Compound, Space group, System, Functional, Remark, Result
ZnInGaO4, "R3m, No. 160", "phosphorus replacing zinc, modeled as ordered, 1 x 10^20 defects per cm^3 of charge +3, ignoring phonon scattering by free carriers, mean over all directions", PBEsol (partly with r2SCAN force constants) + T-matrix and Boltzmann transport, "the same calculation in r2SCAN missed its lab check on dopants that give free carriers; the real, disordered material conducts heat much less well", lattice thermal conductivity at room temperature with defect scattering from the mass difference only 22.4 W m-1 K-1
3C-SiC, -, "scandium replacing carbon, q = +3, Sc relaxed off-site to a vacancy–interstitial-like geometry, no electron–phonon scattering, defect density 1e20 cm⁻³", PBEsol (partly with r2SCAN force constants) + T-matrix and Boltzmann transport, "the same calculation in r2SCAN missed its lab check on dopants that give free carriers; the defect's scattering is probably a little low; from a small supercell, whose images affect the defect strongly", "κL (300 K, defect IFC perturbation only) 168 W m-1 K-1"
cubic diamond (C), -, "substitutional sodium, q = +1, S = 2/2, without phonon–carrier scattering, n_def = 1×10²⁰ cm⁻³", HSE06 (partly with r2SCAN force constants) + T-matrix and Boltzmann transport, "the same calculation in r2SCAN missed its lab check on dopants that give free carriers; leaves out scattering by the defect's spin or reorientation; rough, as its spin state depends on the k-points", "lattice thermal conductivity at room temperature with defect scattering from the mass difference only 1460 W m-1 K-1; κL (300 K, defect IFC perturbation only) 638 W m-1 K-1"
wurtzite AlN, "P6_3mc, No. 186", "sulfur replacing nitrogen, 1×10²⁰ cm⁻³ of defects in the +1 charge state, neglecting phonon-carrier scattering", HSE06 (partly with r2SCAN force constants) + T-matrix and Boltzmann transport, the same calculation in r2SCAN missed its lab check on dopants that give free carriers; the defect's scattering is probably a little low, 300 K lattice thermal conductivity k⊥c 197 W m-1 K-1; lattice contribution to the thermal conductivity in the c direction at room temperature 184 W m-1 K-1